DFT results

When AgGa₄Te₇ (Pmn2₁) is calculated with r2SCAN+rVV10, the first-neighbor distance r(Ga–Te) is 2.60 Å and the first-neighbor distance r(Ag–Te) is 2.69 Å.
We ran r²SCAN on Ga₂Pd₄Y (P4₂/mnm) and found that its L* value is 81, its a* value is -1, its CIELAB b* is 4 and its C* value in CIELAB color space is 4.
We ran r2SCAN+rVV10 shifted to the HSE06 gap on Rb2Te3 (Immm) and found that its refractive index n along [100] at λ = 589 nm is 7.71, its refractive index n along [010] at λ = 589 nm is 4.90 and its refractive index n_c at 589 nm is 2.11.
We ran r²SCAN on LaPt2Al (Pnma) and found that its enthalpy of formation is -1.23 eV atom⁻¹.
We ran r²SCAN on CaSc₂Se₃ (Immm) and found that its mean net atomic charge of Ca from Bader analysis is 1.41 e, its mean net atomic charge of Sc from Bader analysis is 1.61 e and its mean net atomic charge of Se from Bader analysis is -1.54 e.
We ran r²SCAN on BaF₆Ru (P-1) and found that its hull distance is 0.0 meV/atom, its atomisation energy per atom is 4.62 eV atom⁻¹ and its mass density is 5.14 g/cm³.
When MoNb₂Ta₄ (P-1) is calculated with r²SCAN, the Ta 5d PDOS at E_F (states/eV/Ta atom) is 1.01, the Nb 4d PDOS at E_F (states/eV/Nb atom) is 0.92 and the Mo 4d PDOS at E_F (states/eV/Mo atom) is 0.61.
When Zr3AlGe5 (Amm2) is calculated with r²SCAN, the first-neighbor distance r(Ge–Ge) is 2.63 Å, the first-neighbor distance r(Al–Ge) is 2.69 Å and the first-neighbor distance r(Zr–Ge) is 2.74 Å.
We ran r²SCAN on Cu₂Ni₂Zn (C2/m) and found that its mean net atomic charge of Ni from Bader analysis is -0.12 e, its mean net atomic charge of Cu from Bader analysis is -0.02 e and its mean net atomic charge of Zn from Bader analysis is 0.28 e.
We ran HSE on Mg₂O₈PaPu (Cmmm) and found that its theoretical band gap is 2.19 eV.
When CsRbReS₄ (P2₁/m) is calculated with r2SCAN+rVV10, the n(S 3p) per atom summed over filled states is 4.6 and the E_F-referenced center of mass of the occupied S 3p partial DOS is -3.52 eV.
When IrMoPt (Imm2) is calculated with r²SCAN, the unscreened free-electron (Drude) plasma energy is 6.44 eV, the minimum Drude plasma frequency over polarization directions is 4.23 eV, the lowest plasmon energy ħω_pl is 12.99 eV, the α_s (opaque sample) is 32 %, the luminous transmittance T_lum for a 10 nm thin film is 8 % and the width of the photon-energy range with hyperbolic dispersion is 0.00 eV.
When PSbSn (Cm) is calculated with HSE, the theoretical band gap is 0.00 eV.
We ran r²SCAN on MnScZn₁₁ (C2/m) and found that its magnitude of C_Q(Mn) is 12.1 MHz and its highest nuclear quadrupole resonance frequency of manganese is 3.43 MHz.
When Co₂Pt (Pnma) is calculated with HSE, the theoretical band gap is 0.00 eV.
When F₁₂Mn₄Sr (Im-3m) is calculated with r2SCAN+U, the Mn magnetic moment is 3.88 μB.